Interstitial vanadium (V, which isn't a vacancy) in diamond cubic Si [Fd-3m] (charge 0, spin 5/2, about Td symmetry, nucleus: Si with 4 Si at 2.35 to 2.36 Å, 5.95 Å from the atom with the most spin, mean of 12 alike) was studied in PBEsol on HSE06 geometries (remark: the ground state is unsure; the isotropic part lacks core polarization), where its isotropic hyperfine constant a(²⁹Si) equals -4.24 MHz and its anisotropic ²⁹Si hyperfine constant b (A∥ = a + 2b) equals -0.17 MHz.
A Ti substitutional on Si in beta-Si3N4 (charge -1, spin 1/2, about Cs symmetry, nucleus: Si with 4 N at 1.67 to 1.74 Å, 2.99 Å from the atom with the most spin, mean of 2 alike) was studied in HSE06 (remark: the isotropic part lacks core polarization), where its isotropic hyperfine constant a(²⁹Si) equals -30.9 MHz and its anisotropic ²⁹Si hyperfine constant b (A∥ = a + 2b) equals -1.73 MHz.
Within DD-PBE0 on HSE06 geometries, an Y substitutional on Si in quartz (SiO2) [P3_221] (charge +1, spin 1, about C1 symmetry, nucleus: Si with 4 O at 1.59 to 1.67 Å, 3.94 Å from the atom with the most spin) (remark: a lower, rearranged state exists; the isotropic part lacks core polarization) is found to have an isotropic hyperfine constant a(²⁹Si) of 20.1 MHz and an anisotropic ²⁹Si hyperfine constant b (A∥ = a + 2b) of -0.57 MHz.
A C-site vacancy next to a Ti substitutional on Si in 4H-SiC (4H polytype, charge +1, spin 1/2, on the hexagonal site of C and the quasi-cubic site of Si, about Cs symmetry, nucleus: Si with 3 C at 1.86 to 1.87 Å, 2.82 Å from the atom with the most spin) was studied in PBEsol on HSE06 geometries (remark: the isotropic part lacks core polarization), where its isotropic hyperfine constant a(²⁹Si) equals -82.8 MHz and its anisotropic ²⁹Si hyperfine constant b (A∥ = a + 2b) equals -20.3 MHz.